{"formula": "FePd5", "sg": "Cmmm", "xc": "r²SCAN", "atomic volume [Å^3/atom]": 14.6}
{"formula": "W4RuRhAg2", "sg": "Pmma", "case": "m/n superlattice, m = 2, n = 2", "xc": "PET-MAD-S 1.6 (machine-learned potential)", "atomic volume [Å^3/atom]": 15.3}
{"formula": "Ti3Ag3Pt2", "sg": "R-3m", "case": "m/n superlattice, m = 2, n = 2", "xc": "EAM (force field)", "atomic volume [Å^3/atom]": 16.5}
{"formula": "TiNbPd4Al2", "sg": "P-3m1", "case": "2 + 2 superlattice", "xc": "PBEsol", "atomic volume [Å^3/atom]": 15.7}
{"formula": "MnFeCo6Ga4", "sg": "Cmmm", "case": "m/n superlattice, m = 1, n = 1", "xc": "PET-OMat-S (machine-learned potential)", "atomic volume [Å^3/atom]": 11.9}
{"formula": "ordered Pd2Ge0.5Si0.5", "sg": "P4/mmm", "xc": "r²SCAN", "atomic volume [Å^3/atom]": 15.9}
{"formula": "Ni3HgAlGa", "sg": "Pmmm", "case": "m/n superlattice, m = 1, n = 1", "xc": "r²SCAN", "atomic volume [Å^3/atom]": 13.0}
{"formula": "Pt2Cu3Ag3", "sg": "R-3m", "case": "m/n superlattice, m = 2, n = 2", "xc": "r²SCAN", "atomic volume [Å^3/atom]": 14.7}
{"formula": "Au2InSn", "sg": "P-6m2", "case": "m/n superlattice, m = 1, n = 1", "xc": "PBEsol", "atomic volume [Å^3/atom]": 22.0}
{"formula": "MnMoIr6", "sg": "P-3m1", "case": "m/n superlattice, m = 2, n = 2", "xc": "r²SCAN", "atomic volume [Å^3/atom]": 14.3}
{"formula": "MoPdCoNiGe2", "sg": "P4mm", "case": "m/n superlattice, m = 2, n = 2", "xc": "PET-OMat-S (machine-learned potential)", "atomic volume [Å^3/atom]": 13.9}
{"formula": "VRu2Si", "sg": "Fm-3m", "xc": "PBEsol", "remark": "not the ground state", "atomic volume [Å^3/atom]": 12.7}
{"formula": "ordered Ba0.5Sr0.5Sb2", "sg": "P-1", "case": "m/n superlattice, m = 2, n = 2", "xc": "r²SCAN", "atomic volume [Å^3/atom]": 34.5}
{"formula": "VZnAlGa", "sg": "I-4m2", "case": "3 + 3 superlattice", "xc": "r²SCAN", "atomic volume [Å^3/atom]": 14.2}
{"formula": "ordered Ba0.25Sr0.75InAs0.5P0.5", "sg": "Cm", "case": "m/n superlattice, m = 2, n = 2", "xc": "r²SCAN", "atomic volume [Å^3/atom]": 31.0}
{"formula": "Sc3TiPt2", "sg": "P4/mmm", "xc": "HSE06", "atomic volume [Å^3/atom]": 18.6}
{"formula": "Fe3CuBi2Sb2Te4", "sg": "Pm", "case": "m/n superlattice, m = 1, n = 1", "xc": "r²SCAN", "remark": "not the ground state", "atomic volume [Å^3/atom]": 30.5}
{"formula": "NiSiGe", "sg": "P4/mmm", "case": "m/n superlattice, m = 2, n = 2", "xc": "HSE06", "atomic volume [Å^3/atom]": 14.1}
{"formula": "Sr3Ca3Sn2O", "sg": "P-3m1", "case": "m/n superlattice, m = 2, n = 2", "xc": "SOGGA", "atomic volume [Å^3/atom]": 28.1}
{"formula": "ordered Ba0.5Sr0.5Se0.25S0.25Te0.5", "sg": "Pm", "case": "m/n superlattice, m = 2, n = 2", "xc": "HSE06", "atomic volume [Å^3/atom]": 36.3}
{"formula": "Cu4TiGeSe3S3", "sg": "Cm", "case": "m/n superlattice, m = 1, n = 1", "xc": "PBEsol", "atomic volume [Å^3/atom]": 19.3}
{"formula": "ordered LaCN2Br0.5Cl0.5", "sg": "Pm", "case": "m/n superlattice, m = 1, n = 1", "xc": "SevenNet-0 (machine-learned potential)", "atomic volume [Å^3/atom]": 16.8}
{"formula": "Ru3Ir", "sg": "P63/mmc", "xc": "PET-OMAD-S (machine-learned potential)", "atomic volume [Å^3/atom]": 13.5}
{"formula": "RuN2", "sg": "Pnnm", "xc": "HSE06", "atomic volume [Å^3/atom]": 8.8}